First-principles data

According to r2SCAN+rVV10, UAsTe in P4/nmm has a U magnetic moment of 2.39 Bohr magnetons, an As magnetic moment of -0.05 Bohr magnetons and a Te magnetic moment of -0.08 Bohr magnetons. Experimentally, UAsTe (I4/mmm) has an ordered moment of 1.29 μB (for U, neutron diffraction).
At the r2SCAN+U level, Ce₃AmZr₄O₁₄ in R3̄m shows a Ce magnetic moment of 0.93 Bohr magnetons and an Am magnetic moment of 5.44 Bohr magnetons.